Computed values

formula, space group, functional, remark, result
trigonal Zn6S4SeTe, P3m1, PET-OMat-S (machine-learned potential), without LO-TO splitting, highest zone-center phonon 319 cm⁻¹
tetragonal AlZn2V, P4/mmm, DFT (LDA), doubtful: it includes the strain energy of another functional's geometry, formation energy -0.17 eV per atom
Gd3NiAg2, P4/mmm, DFT (r2SCAN), -, formation energy -0.24 eV per atom
monoclinic ordered K0.5Na1.5CuAs, Pm, DFT-PBEsol, doubtful, mean electronic relative permittivity 9.759; long-wavelength refractive index (mean over directions) 3.124